Computed values

formula, space group, theory, remark, enthalpy of mixing ΔH_mix with respect to pure I4/mmm indium and I4/mmm antimony [meV/atom]
indium monoantimonide (InSb), P4/mmm, r²SCAN, doubtful: the cell and its end members may not have kept one structure, -57.31